Computed values

compound, symmetry, functional, result
Sc2MgPd3, P-3m1, r2SCAN, interband part of Im ε(ω) at a photon energy of 0.5 eV 78; interband part of Im ε(ω) at a photon energy of 0.75 eV 30; interband part of Im ε(ω) at a photon energy of 1 eV 13; interband part of Im ε(ω) at a photon energy of 1.25 eV 7.9; interband part of Im ε(ω) at a photon energy of 1.5 eV 5.1; interband part of Im ε(ω) at a photon energy of 2 eV 4.5
Ir2PtGe4, C2/m, r2SCAN, interband part of Im ε(ω) at a photon energy of 3 eV 14; interband part of Im ε(ω) at a photon energy of 5 eV 11
Ga1 Pd1 Pt1 Sc1, "F4̄3m, #216", r2SCAN, interband part of Im ε(ω) at a photon energy of 3 eV 8.0; interband part of Im ε(ω) at a photon energy of 5 eV 9.3
Pd8 Y3 Zn1, "R3m, #160", r2SCAN, interband part of Im ε(ω) at a photon energy of 0.5 eV 72; interband part of Im ε(ω) at a photon energy of 0.75 eV 57; interband part of Im ε(ω) at a photon energy of 1 eV 42; interband part of Im ε(ω) at a photon energy of 1.25 eV 28; interband part of Im ε(ω) at a photon energy of 1.5 eV 21; interband part of Im ε(ω) at a photon energy of 2 eV 23
In1 La1 Pt1 Rh1, "P6̄m2, #187", r2SCAN, interband part of Im ε(ω) at a photon energy of 3 eV 10; interband part of Im ε(ω) at a photon energy of 5 eV 8.8
Co1 Ni1 Pt4, "P4/mmm, #123", r2SCAN, interband part of Im ε(ω) at a photon energy of 0.5 eV 87; interband part of Im ε(ω) at a photon energy of 0.75 eV 55; interband part of Im ε(ω) at a photon energy of 1 eV 48; interband part of Im ε(ω) at a photon energy of 1.25 eV 40; interband part of Im ε(ω) at a photon energy of 1.5 eV 32; interband part of Im ε(ω) at a photon energy of 2 eV 23
Pd1 Ru1 Sn1 Zn1, "Pmmm, #47", r2SCAN, interband part of Im ε(ω) at a photon energy of 0.5 eV 20; interband part of Im ε(ω) at a photon energy of 0.75 eV 21; interband part of Im ε(ω) at a photon energy of 1 eV 22; interband part of Im ε(ω) at a photon energy of 1.25 eV 26; interband part of Im ε(ω) at a photon energy of 1.5 eV 19; interband part of Im ε(ω) at a photon energy of 2 eV 13
Ga1 Ni1 Zn1, "Amm2, #38", r2SCAN, interband part of Im ε(ω) at a photon energy of 0.5 eV 32; interband part of Im ε(ω) at a photon energy of 0.75 eV 15; interband part of Im ε(ω) at a photon energy of 1 eV 15; interband part of Im ε(ω) at a photon energy of 1.25 eV 16; interband part of Im ε(ω) at a photon energy of 1.5 eV 12; interband part of Im ε(ω) at a photon energy of 2 eV 8.1